First-principles data

## Ag₂Ga₂SSe₃(1 0 0) surface [#5], 10.9 Å thick film
GAM results
remark: doubtful: it includes the strain energy of another functional's geometry
specific surface energy: 0.4 J m-2

## CaNbO₃(112̄0) surface [#161], 11.1 Å thick film
GGA-PBEsol results
specific surface energy: 1.3 J m-2

## BiNbO4 [C2/c], (010) surface, 11.2 Å film
HSE06 results
specific surface energy: 0.8 J m-2

## Sr₂CN₂ClBr [#8]
HSE06 results
theoretical maximum gap around the Fermi energy: 5.332 eV
theoretical energy separation between the highest filled and lowest empty states: 5.332 eV